HSE06 run on ordered Mg0.5Cd0.5Te [Cm, monoclinic] finished: calculated band gap = 2.39 eV
r2SCAN run on CsK4GaO4 [Pbca, orthorhombic] finished: hole mass (along b) = 8.4 m_e
r2SCAN run on Ca3Pd2Ga9 [Immm] finished: volume = 18.4 Å³/atom
r2SCAN run on V5Ru [Cmmm, orthorhombic] finished: site moments (Ru) = 0.04 μB
r2SCAN+U run on CaCr2HfO6 [R3] finished: bulk modulus = 177 GPa
r2SCAN+U run on hexagonal K2CrF6 finished: mean electron effective mass = 28.00 m_e
r2SCAN+U run on CsSr2UO5 [Immm, orthorhombic] finished: net magnetic moment = 0.00 μB/atom
HSE06 run on SiSb2 [Pbam, orthorhombic] finished: calculated least direct gap = 0.90 eV, calculated band gap with spin-orbit coupling = 0.80 eV, calculated least direct gap with spin-orbit coupling = 0.90 eV